r2SCAN predicts that SrNi4Sn2 in I4/mcm has an average Bader volume of Sr of 18.3 Å3, an average Bader volume of Ni of 14.4 Å3 and an average Bader volume of Sn of 21.4 Å3. r2SCAN predicts that Ca3Cu3Ga8 in Immm has an average Bader volume of Ca of 13.4 Å3, an average Bader volume of Cu of 16.2 Å3 and an average Bader volume of Ga of 20.1 Å3. r2SCAN gives MoMn2B4 in Immm an average Bader volume of Mo of 11.1 Å3, an average Bader volume of Mn of 9.1 Å3 and an average Bader volume of B of 7.6 Å3. r2SCAN+rVV10 gives Rb2SrHgCl6 in P21/c an average Bader volume of Rb of 28.3 Å3, an average Bader volume of Sr of 18.3 Å3, an average Bader volume of Hg of 19.5 Å3 and an average Bader volume of Cl of 34.4 Å3. r2SCAN predicts that Ti2FeNiRh2Al2 in P-4m2 has an average Bader volume of Ti of 9.1 Å3, an average Bader volume of Fe of 15.3 Å3, an average Bader volume of Ni of 15.4 Å3, an average Bader volume of Rh of 22.1 Å3 and an average Bader volume of Al of 6.5 Å3. r2SCAN predicts that Nb2VFe in P4/mmm has an average Bader volume of Nb of 16.1 Å3, an average Bader volume of V of 12.4 Å3 and an average Bader volume of Fe of 15.3 Å3. r2SCAN predicts that Ca3Mg3Zn8 in Immm has an average Bader volume of Ca of 14.7 Å3, an average Bader volume of Mg of 11.4 Å3 and an average Bader volume of Zn of 25.3 Å3. r2SCAN+rVV10 gives Ra2TeF2 in I4/mmm an average Bader volume of Ra of 29.7 Å3, an average Bader volume of Te of 51.9 Å3 and an average Bader volume of F of 15.9 Å3. r2SCAN gives Ti2PdAu in P4/mmm an average Bader volume of Ti of 10.9 Å3, an average Bader volume of Pd of 20.5 Å3 and an average Bader volume of Au of 22.2 Å3. r2SCAN+U predicts that lithium chromite (LiCrO2) in Fd-3m has an average Bader volume of Li of 2.9 Å3, an average Bader volume of Cr of 7.5 Å3 and an average Bader volume of O of 12.2 Å3. r2SCAN+U predicts that monoclinic Sr2MnMoO6 has an average Bader volume of Sr of 15.9 Å3, an average Bader volume of Mn of 9.3 Å3, an average Bader volume of Mo of 8.3 Å3 and an average Bader volume of O of 13.2 Å3. r2SCAN predicts that CaAg4Al in Cmmm has an average Bader volume of Ca of 15.0 Å3, an average Bader volume of Ag of 22.9 Å3 and an average Bader volume of Al of 13.7 Å3. r2SCAN+rVV10 predicts that Sr3AlAs3 in Pnma has an average Bader volume of Sr of 20.3 Å3, an average Bader volume of Al of 9.0 Å3 and an average Bader volume of As of 41.9 Å3. r2SCAN gives Ag2CuTeS4 in I-4 an average Bader volume of Ag of 21.9 Å3, an average Bader volume of Cu of 13.6 Å3, an average Bader volume of Te of 24.9 Å3 and an average Bader volume of S of 25.3 Å3. r2SCAN predicts that Sc4FeSb in C2/c has an average Bader volume of Sc of 15.5 Å3, an average Bader volume of Fe of 27.9 Å3 and an average Bader volume of Sb of 41.7 Å3. r2SCAN gives BaCd(SeO4)2 in R-3 an average Bader volume of Ba of 24.1 Å3, an average Bader volume of Cd of 14.3 Å3, an average Bader volume of Se of 8.2 Å3 and an average Bader volume of O of 15.1 Å3.